Simulation summary

| Compound | Space group | Theory | Result |
|---|---|---|---|
| Sr₂MgRuO₆ | C2/m | r2SCAN | mean Bader charge (Sr) 1.64 e; mean Bader charge (Mg) 1.76 e; mean Bader charge (Ru) 2.26 e; mean Bader charge (O) -1.22 e |
| manganese(II) orthovanadate (Mn₃V₂O₈) | I-4 | r²SCAN+U | mean Bader charge (Mn) 1.61 e; mean Bader charge (V) 2.27 e; mean Bader charge (O) -1.17 e |
| Cs₂ZnSn | Cmcm | r2SCAN | mean Bader charge (Cs) 0.67 e; mean Bader charge (Zn) -0.27 e; mean Bader charge (Sn) -1.07 e |
| NaNdSe2 | R-3m | r²SCAN+rVV10 | mean Bader charge (Na) 0.86 e; mean Bader charge (Nd) 1.88 e; mean Bader charge (Se) -1.37 e |
| NbSn | P2₁3 | r2SCAN | mean Bader charge (Nb) 0.65 e; mean Bader charge (Sn) -0.65 e |
| Sc₂W₄Al₃C₃ | C2/c | r2SCAN | mean Bader charge (Sc) 1.58 e; mean Bader charge (W) 0.05 e; mean Bader charge (Al) 0.59 e; mean Bader charge (C) -1.70 e |
| Ba4TiSb4 | P42/nmc | r²SCAN+rVV10 | mean Bader charge (Ba) 1.32 e; mean Bader charge (Ti) 1.25 e; mean Bader charge (Sb) -1.64 e |
| Mg₂CdBr₆·12H₂O | R-3 | r²SCAN+rVV10 | mean Bader charge (Mg) 1.79 e; mean Bader charge (Cd) 1.10 e; mean Bader charge (O) -1.28 e; mean Bader charge (H) 0.61 e; mean Bader charge (Br) -0.67 e |
| Li₃LuAs₂ | P-3m1 | r2SCAN | mean Bader charge (Li) 0.85 e; mean Bader charge (Lu) 1.79 e; mean Bader charge (As) -2.17 e |
| Ba₂PuTcO₆ | Fm-3m | r²SCAN+U | mean Bader charge (Ba) 1.58 e; mean Bader charge (Pu) 2.37 e; mean Bader charge (Tc) 2.11 e; mean Bader charge (O) -1.28 e |
| Li₃GaP₂ | Ibam | r2SCAN | mean Bader charge (Li) 0.88 e; mean Bader charge (Ga) 0.70 e; mean Bader charge (P) -1.67 e |
| CuCrSnTe₄ | Imma | r²SCAN+rVV10 | mean Bader charge (Cu) 0.25 e; mean Bader charge (Cr) 1.03 e; mean Bader charge (Sn) 0.88 e; mean Bader charge (Te) -0.54 e |